monoclinic zirconium oxide, complex of calcium on the zirconium site and nitrogen on the oxygen site, charge +2, spin 1/2, on the O site with 3 Zr at a mean 2.09 Å, about C1 symmetry, nucleus: Zr with 7 O at 2.04 to 2.49 Å, 3.41 Å from the atom with the most spin by DFT-HSE06 (remark: the isotropic part is numerically unsure by about 3 MHz; the isotropic part lacks core polarization) → a_iso(⁹¹Zr) -6.92 MHz